At the optB88-vdW on rev-vdW-DF2 geometries level, an ordered monolayer of the thiol C10H5F17S (R-SH → RS* + H*, R = 1H,1H,2H,2H-perfluorodecyl, H* on a surface anion) on clean rutile SnO2 (110) surface (molecular coverage 1.86 nm⁻², 2 per periodic cell) (remark: not checked against measurements; sensitive to the slab's thickness) shows a SAM formation energy per molecule vs the unfunctionalized surface and gas-phase precursor (negative if exothermic) of -3.12 eV.

According to rev-vdW-DF2, an ordered monolayer of C6H6O (R-OH → RO* + H*, R = phenyl, H* on a surface anion) on bare α-Al2O3(1-102) (2.74 molecules per nm², 2 per cell) (remark: not checked against measurements) has a SAM formation energy per molecule vs the unfunctionalized surface and gas-phase precursor (negative if exothermic) of -2.14 eV and a SAM formation energy per area vs the unfunctionalized surface and gas-phase precursor (favorable when negative) of -5.9 eV/nm².

According to r2SCAN+rVV10 on rev-vdW-DF2 geometries, an ordered monolayer of the phosphonic acid C12H11O3P (R-PO(OH)2 → RPO3H* + H*, R = biphenyl-4-yl, H* on a surface anion) on ZrO2(-111) (monoclinic, clean surface) (molecular coverage 4.51 nm⁻², 2 per periodic cell) (remark: not checked against measurements; a proton has passed between the heads, so the equation gives their average form) has a SAM formation energy per molecule vs the unfunctionalized surface and gas-phase precursor (negative if exothermic) of -3.36 eV.

At the r2SCAN+rVV10 on rev-vdW-DF2 geometries level, an ordered monolayer of the carboxylic acid C7H6O2 (R-COOH → RCOO* + H*, R = phenyl, H* on a surface anion) on bare tetragonal SrTiO3(001), SrO-ended (molecular coverage 4.95 nm⁻², 3 per periodic cell) (remark: not checked against measurements) shows a SAM formation energy per molecule vs the unfunctionalized surface and gas-phase precursor (negative if exothermic) of -2.47 eV.

According to r2SCAN+rVV10 on rev-vdW-DF2 geometries, an ordered monolayer of the phosphonic acid C12H24F3O3P (R-PO(OH)2 → RPO3H* + ½ H2, R = 12,12,12-trifluorododecyl) on (110) face of bare tantalum (molecular coverage 3.72 nm⁻², 2 per periodic cell) (remark: not checked against measurements) has a SAM formation energy per molecule vs the unfunctionalized surface and gas-phase precursor (negative if exothermic) of -4.33 eV and a work function Φ of the uncoated substrate of 5.00 eV.

According to rev-vdW-DF2, an ordered monolayer of the alcohol C12H26O (R-OH → RO* + H*, R = dodecyl, H* on a surface anion) on bare rutile TiO2(110) (2.61 molecules per nm², 1 per cell) (remark: not checked against measurements; sensitive to the slab's thickness) has a SAM formation energy per molecule vs the unfunctionalized surface and gas-phase precursor (negative if exothermic) of -2.02 eV and a SAM formation energy per area vs the unfunctionalized surface and gas-phase precursor (favorable when negative) of -5.3 eV/nm².